First-principles data

Compound; Symmetry; Method; Energy of formation [eV per atom]
CuMg4Ni; I422; DFT (PBEsol); -0.1